First-principles data

compound  symmetry  case  theory  remark  net magnetization [μB per atom]
VHfCN  P4/mmm  biaxially strained by -1% in the (001) plane  DFT (PBE)  doubtful  0.1
Zn2FeO6  -  sheet  DFT (PBEsol)  doubtful  0.0